{"formula": "half-Heusler CuMgSn", "xc": "RPBE + Boltzmann transport", "remark": "the same calculation in r2SCAN missed its lab check", "phonon-limited electron mean free path at 295 K, calculated as ρλ divided by the phonon-limited resistivity [nm]": 16.7, "current-weighted average mean free path of electrons at 295 K [nm]": 17.5}
{"formula": "CaCu5-type Cu5Y", "sg": "P6/mmm, No. 191", "xc": "r2SCAN+SOC + Boltzmann transport", "remark": "the same calculation in r2SCAN missed its lab check", "λ_a at 295 K, electron mean free path from (ρλ)_a/ρ_ph,a [nm]": 11.3, "electron mean free path in the c direction at 295 K, as the ρλ product over the electron-phonon resistivity [nm]": 11.1, "current-weighted electron MFP along a at 295 K [nm]": 11.8, "c-axis electron mean free path at 295 K (current-weighted average) [nm]": 11.8}
{"formula": "hexagonal CRe2", "sg": "P63/mmc, No. 194", "xc": "RPBE + Boltzmann transport", "remark": "the same calculation in r2SCAN missed its lab check", "λ_a at 295 K, electron mean free path from (ρλ)_a/ρ_ph,a [nm]": 13.8, "electron mean free path in the c direction at 295 K, as the ρλ product over the electron-phonon resistivity [nm]": 14.6, "current-weighted electron MFP along a at 295 K [nm]": 14.1, "c-axis electron mean free path at 295 K (current-weighted average) [nm]": 15.4}
{"formula": "L10 CdPd", "xc": "RPBE + Boltzmann transport", "remark": "the same calculation in r2SCAN missed its lab check", "λ_a at 295 K, electron mean free path from (ρλ)_a/ρ_ph,a [nm]": 30.2, "electron mean free path in the c direction at 295 K, as the ρλ product over the electron-phonon resistivity [nm]": 35.8, "current-weighted electron MFP along a at 295 K [nm]": 33.4, "c-axis electron mean free path at 295 K (current-weighted average) [nm]": 36.4}